crystal, symmetry, case, method, mean distance to the nearest neighbour [Å], distance between the film's outermost nuclei [Å], shortest distance between two atoms [Å]
gersdorffite-Pca21 (NiAsS), -, "(100) facet, 11.2 Å thin film", r²SCAN, 2.294, 9.905, 2.273
Sr2GaSbP, "P2_1/m, No. 11", "(010) facet, 6.6 Å thin film", r²SCAN, 2.631, 5.063, 2.222
Mg2AgGaSe4, I-42m, "(100) surface, 8.9 Å film", HSE, 2.433, 9.257, 2.329
intermetallic Y2ScCu3, "P4/mmm, No. 123", "(101) facet, 15.9 Å thin film", r²SCAN, 2.811, 14.76, 2.723